LuScNb2Si2 in Ima2
functional: HSE06
remark: doubtful: it includes the strain energy of another functional's geometry
energy relative to the P4mm order: -2.591 meV/atom